DFT results

Q: What does WC give for SnAu2MgCa (F222, no. 22)?
A: The DOS near EF (about ±0.4 eV) is 0.490 states/eV per atom.

Task: estimate the WC result for Ti4Ru3Be (Im-3m, no. 229).
Answer: DOS near EF (about ±0.4 eV) 0.383 states/eV per atom

Q: What does TM give for NbBaO3 (Cmmm, no. 65) (in the SrNbO3 lattice)?
A: The DOS near EF (about ±0.4 eV) is 0.239 states/eV per atom.

Q: What does r²SCAN+rVV10 give for ZnAl2Fe9 (P-3m1, no. 164)?
A: The DOS near EF (about ±0.4 eV) is 0.505 states/eV per atom, the DOS spin polarization near EF is -57.94 %, the max. atomic spin moment ms is 2.635 Bohr magnetons and the ΔE_mix vs. Pm-3m Fe3Zn and Pm-3m Fe3Al is -2.266 meV atom⁻¹.

Task: estimate the r²SCAN+SOC result for Mo3Nb2Ta (P2/m, no. 10).
Answer: DOS near EF (about ±0.4 eV) 0.718 states/eV per atom

Task: estimate the rVV10 result for ordered NbS0.75Se1.25 (P3m1, no. 156) (-2.4% uniaxial strain parallel to [1-100]).
Answer: DOS near EF (about ±0.4 eV) 0.741 states/eV per atom, E(ε) − E(0) 4.821 meV atom⁻¹ and applied uniaxial stress (σ > 0 for tension) -2.989 GPa

Task: estimate the GAM result for Zn2RhCoHf8 (I4/mmm, no. 139).
Answer: DOS near EF (about ±0.4 eV) 0.704 states/eV per atom, DOS spin polarization near EF -5.88 %, max. atomic spin moment ms 1.203 Bohr magnetons and ΔE_mix vs. P4/mmm Hf4RhZn and P4/mmm Hf4CoZn 0.986 meV atom⁻¹

Task: estimate the r2SCAN result for Au9Pt2Ni (C2/m, no. 12) (-1.5% equibiaxial strain in (001)).
Answer: DOS near EF (about ±0.4 eV) 0.487 states/eV per atom, E(ε) − E(0) 4.469 meV atom⁻¹ and avg. in-plane stress (+ = tension) -3.283 GPa

Task: estimate the EV93 result for PtSnHf2Se8 (P3m1, no. 156) (in the Hf2SnPtS8 lattice).
Answer: DOS near EF (about ±0.4 eV) 0.127 states/eV per atom

Task: estimate the PBEsol result for Ni8Co2FeMn (Fmm2, no. 42).
Answer: DOS near EF (about ±0.4 eV) 1.280 states/eV per atom, DOS spin polarization near EF -34.89 %, Hill shear modulus 107.2 GPa, Young's modulus (Voigt–Reuss–Hill average) 275.2 GPa, Γ-point frequency of the computational cell's topmost phonon branch 318.7 cm⁻¹ and max. atomic spin moment ms 2.729 Bohr magnetons

Q: What does PBEsol give for InAu4Ag2 (Cm, no. 8)?
A: The DOS near EF (about ±0.4 eV) is 0.281 states/eV per atom, the Γ-point frequency of the computational cell's topmost phonon branch is 146.2 cm⁻¹ and the ΔE_mix vs. C2/m Ag6In and C2/m Au6In is -41.39 meV atom⁻¹.

Q: What does r²SCAN+SOC give for WV (Pm-3m, no. 221) ((1,1) superlattice)?
A: The DOS near EF (about ±0.4 eV) is 0.882 states/eV per atom, the free-carrier plasma energy averaged over all directions is 7.556 eV and the product of resistivity and electron mean free path, averaged over directions is 5.959 10⁻¹⁶ Ω m².

Q: What does rev-vdW-DF2 give for Pd2Ta3 (I4/mmm, no. 139)?
A: The DOS near EF (about ±0.4 eV) is 0.736 states/eV per atom.

Task: estimate the SG4 result for ordered Zr0.75Ti1.25N (Imm2, no. 44).
Answer: DOS near EF (about ±0.4 eV) 0.534 states/eV per atom and ΔE_mix vs. P42/mnm Zr2N and P42/mnm Ti2N 42.17 meV atom⁻¹

Q: What does revTPSS give for Nb5Ge (Cmmm)?
A: The DOS near EF (about ±0.4 eV) is 0.874 states/eV per atom.

Task: estimate the PBEsol result for Pt6Rh4NdLa (Immm, no. 71).
Answer: DOS near EF (about ±0.4 eV) 1.270 states/eV per atom, DOS spin polarization near EF 38.95 % and max. atomic spin moment ms 2.920 Bohr magnetons